- tetragonal MnNi2Al3 in P4/mmm, #123, mercury incorporated on the aluminum sublattice (Hg(Al)) (13-fold site), 1 in 12: r2SCAN+rVV10 density of states within about 0.4 eV of the Fermi energy 0.456 states/eV per atom, electron spin polarization in an energy window around EF -4.88 %, M_tot per cell 12.52 Bohr magnetons, maximum site-projected spin moment 3.329 Bohr magnetons
- hexagonal SrNi2Zn3 in P6/mmm, #191, iron incorporated on the nickel sublattice (Fe(Ni)), 1 in 12: DFT-HSE06 density of states within about 0.4 eV of the Fermi energy 0.389 states/eV per atom, electron spin polarization in an energy window around EF 0.21 %, M_tot per cell 2.485 Bohr magnetons, maximum site-projected spin moment 3.103 Bohr magnetons
- monoclinic ScNiF5 in C2/c, #15, neutral vacant nickel site (Vac(Ni)), 28-atom cell: DFT-r2SCAN (remark: not the ground state; doubtful: the run may have ended in a false, metastable or unconverged electronic or spin state) M_tot per cell 8 Bohr magnetons, maximum site-projected spin moment 2.149 Bohr magnetons
- hexagonal YAuSi (11-20) in P-6m2, #187, 4.3 Å film: DFT-HSE06 work function Φ 3.73 eV
- tetragonal Ca2Ni4ZnP3 in P-4m2, #115: PBEsol+DMFT maximum PM-phase persistent d-shell moment 0.093 Bohr magnetons, largest instantaneous d-shell magnetic moment 0.986 Bohr magnetons
- cubic K4AuCl3 in Pm-3m, #221, selenium incorporated on the chlorine sublattice (Se(Cl)), 1 in 12: DFT-r2SCAN lattice parameter along the a axis 6.423 angstrom, ⟨dNN⟩ (dopant site, 6-fold coordination) 3.307 angstrom, volume change per atom 1.309 %
- K2HSBr in No. 11, Rb dopant on a K site (7-fold site), 1/12 substitution: DD-r2SCANH calculated largest energy gap near the Fermi level 6.536 eV, calculated gap between the highest occupied and lowest unoccupied levels 6.536 eV
- orthorhombic PdAu3 in Pmm2, #25, neutral hydrogen in an interstitial position (H(i)), 32-atom cell: DFT-HSE06 density of states within about 0.4 eV of the Fermi energy 0.243 states/eV per atom
- Mg10LaPd2 in P-1, neutral Mg-on-Pd antisite, 26-atom cell, from the pure elements: DFT-HSE06 (remark: doubtful: it includes the strain energy of another functional's geometry) E_f 1.66 eV
- monoclinic Fe5O8 (100) in C2/m, #12, 9.5 Å film: DFT-PBEsol density of states within about 0.2 eV of the Fermi energy 0.651 states/eV per atom, electron spin polarization in an energy window around EF -57.87 %, maximum site-projected spin moment 3.590 Bohr magnetons
- monoclinic Y2ZnMnO6 in C2/m, #12, neutral vacant zinc site (Vac(Zn)), 40-atom cell: optB86b-vdW+U M_tot per cell 10 Bohr magnetons, maximum site-projected spin moment 3.049 Bohr magnetons
- Mg3BN3 in P4/mmm, (110) surface, 6.5 Å film: DFT (LDA) calculated minimum direct band gap 1.120 eV